First-principles data

| Formula | Symmetry | System | Functional | Remark | Surface energy [J/m2] |
|---|---|---|---|---|---|
| Bi4MgS7 | Cm | (010) surface | r2SCAN+rVV10 | - | 0.63 |
| (110) AlNb₃O₉ surface | Pmc2₁ | - | r2SCAN | - | 0.87 |
| (105) SrY₂O₂ surface | I4/mmm | - | PBEsol | - | 0.69 |
| (112̄0) Chevrel-phase NaMo₆Se₈ surface | - | - | r2SCAN | - | 0.40 |
| (211̄) HfTi₄N surface | C2/c | - | PBEsol | - | 2.34 |
| LaPO4 | P21/c | (011) surface | r2SCAN | - | 0.62 |
| Ca9Ge3O2 | P-3m1 | (01-12) surface, another cut | r2SCAN | may be polar | 1.17 |
| (111) Pt₆B surface | C2/c | - | r2SCAN | - | 1.72 |
| (401) As₂Se₂S surface | C2/m | - | r2SCAN+rVV10 | - | 0.21 |
| Pd6Si | Cmcm | (111) surface | r2SCAN | - | 1.48 |
| (001) Sc₄TiN₄ surface | I4/m | - | r2SCAN | - | 1.37 |
| (001) SrIrIn₅ surface | P4/mmm | - | r2SCAN | - | 0.68 |
| (112̄0) Ti₂Mn₄Al₃ surface | P3̄m1 | - | r2SCAN | - | 1.69 |
| (111) Cu₂HgSiTe₂Se₂ surface | Fmm2 | - | r2SCAN | - | 0.33 |
| (112̄0) In₆Si₂O₇ surface | P3̄ | - | r2SCAN | - | 0.32 |
| (210) Ca₆ZrS₈ surface | Fm3̄m | - | r2SCAN | - | 0.79 |
| (102̄) SrLaZnRuO₆ surface | Pc | - | r2SCAN | may be polar | 1.30 |
| (303̄2) ZrCoSn surface | P6̄2m | - | r2SCAN | - | 1.58 |
| (100) KSrNb₂O₆ surface | P4/mmm | - | r2SCAN | - | 1.10 |
| (011) Rb₄HfO₄ surface | P2₁/c | - | r2SCAN | - | 0.39 |
| K2V3O8 | P4bm | (100) surface | r2SCAN | - | 0.67 |
| SrCe2N3 | P63/mmc | (0001) surface | r2SCAN | - | 1.09 |
| (111) TaMo surface | Cmmm | - | r2SCAN | - | 2.85 |
| (112̄0) MgZnTeSe surface | P3m1 | - | r2SCAN | - | 0.38 |